Computed values

InGa4AsSb4 (space group No. 160) was studied in DFT (PBEsol), where its V/N equals 28.6 Å³/atom.